Calculated properties

optB88-vdW gives a neutral Al-on-Y antisite in tetragonal Y2Au3Al4Sn (P-4m2, no. 115) (40-atom host supercell) a DOS within ~0.4 eV of E_F of 0.330 states/eV per atom. r2SCAN+D3(BJ)-ATM predicts that tetragonal Ta2Se (P4/nmm, no. 129) has a DOS within ~0.4 eV of E_F of 0.557 states/eV per atom.